First-principles data

compound & symmetry & system & functional & atoms-in-molecules (AIM) charge of one nitrogen atom 3.0 Å from the defect's center [e] & atoms-in-molecules (AIM) charge of one aluminum atom 3.0 Å from the defect's center [e] & atoms-in-molecules (AIM) charge of one aluminum atom 3.3 Å from the defect's center [e] & mean Bader charge on 2 N atoms at 3.4 Å from the defect centre [e] & atoms-in-molecules (AIM) charge of one aluminum atom 3.5 Å from the defect's center [e] & atoms-in-molecules (AIM) charge of one aluminum atom 4.7 Å from the defect's center [e] \\
\hline
wurtzite AlN & P63mc & Zr on Al's site next to interstitial N, charge -2 & r²SCAN & -2.35 & 2.42 & 2.40 & -2.39 & 2.39 & 2.39 \\